According to PBE0-D3(BJ) on r²SCAN+rVV10 geometries, the reaction W-O + H2O → W-OH + H-O of one molecule with one W-O bond in WO3 (amorphous) (attack on W bonded to 4 O, cleaving one 1.84 Å bond to O that bridges 2 W at 122°, site chosen for low product energy) (remark: barely checked against measurements; a learned potential made the glass; other bonds change too; its cells are open ones, with large voids; probably about 0.2 eV too low, to judge by coupled cluster on molecules; the search is unsure in glasses with a metal) has an energy of the activated complex relative to the free gas and the bare glass of 0.07 eV and a barrier height from the molecule's lowest-energy configuration adjacent to the bond of 0.55 eV.

At the r²SCAN on r²SCAN+rVV10 geometries level, the reaction La-O + H2O → La-OH + H-O of one molecule with one La-O bond in La2Hf2O7 (amorphous) (lowest located in a site search for this bond type) (remark: barely checked against measurements; a learned potential made the glass; probably about 0.2 eV too low, to judge by coupled cluster on molecules; the search is unsure in glasses with a metal; the attacked bond doesn't fully break; the energy may include a settling of the glass) shows an energy of the activated complex relative to the free gas and the bare glass of -0.70 eV.